According to DFT-r2SCAN, Fr2YAgF6 (Fm-3m) has an electrons per atom (filled shells, Ag 4d) of 10, a band centre from the valence band top (filled shells, Ag 4d) of -0.62 eV, an electrons per atom (filled shells, Y 4d) of 1.0, a band centre from the valence band top (filled shells, Y 4d) of -4.09 eV, an electrons per atom (filled shells, F 2p) of 5.7 and a band centre from the valence band top (filled shells, F 2p) of -3.27 eV.